Computed values

Task: estimate the ωB97X-D3(BJ) result for the transition state of the gas-phase ligand exchange Ir(acac)(cod) + BCl3 → Ir(cod)Cl + BCl2OC(CH3)(CHC(CH3)(O)) (singlet path, step 2 of 2; acac: acetylacetonate, cod: 1,5-cyclooctadiene).
Answer: d(B–O) for the bond formed by the reaction 1.38 Å and MBO(B–O) for the bond formed during the reaction 1.26